Simulation summary

compound & space group & system & functional & result \\
\hline
HfSi$_4$Ti & F222 & +2.4% (001) biaxial strain, out-of-plane dimension fixed & PBEsol & density of states within about 0.2 eV of the Fermi energy 0.357 states/eV per atom; mean in-plane stress σ$_∥$ (positive = tensile) 7.364 GPa \\
Ta2PdSi2 & P4/mbm & on the lattice of Hf2PdSi2 & PBEsol & density of states within about 0.2 eV of the Fermi energy 0.634 states/eV per atom \\
Hf2WC2N & Imm2 & - & PBEsol & density of states within about 0.2 eV of the Fermi energy 0.319 states/eV per atom \\
AgInSn$_2$Te$_4$ & P2/m & ε$_{biax}$ = -1.5% in the (100) plane & PBEsol & density of states within about 0.2 eV of the Fermi energy 0.390 states/eV per atom; elastic strain energy 2.742 meV/atom; mean in-plane stress σ$_∥$ (positive = tensile) -0.948 GPa \\
Co$_2$Cu$_3$Mo$_3$ & R32 & lattice fixed to that of Mo$_3$Rh$_2$Cu$_3$ & vdW-DF-cx & density of states within about 0.2 eV of the Fermi energy 0.906 states/eV per atom; spin polarization around the Fermi energy -2.88 %; largest local magnetic moment (spin contribution) 0.498 μ_B \\
HfN$_2$Ti$_3$ & P4mm & [001] axis strained uniaxially by +1.5% & vdW-DF3-opt2 & density of states within about 0.2 eV of the Fermi energy 0.505 states/eV per atom \\
AgHf$_4$Pt$_3$ & Pm & - & rMS-RPBEl & density of states within about 0.2 eV of the Fermi energy 0.531 states/eV per atom \\
Ru & Pm-3n & - & PBEsol+SOC & density of states within about 0.2 eV of the Fermi energy 1.363 states/eV per atom \\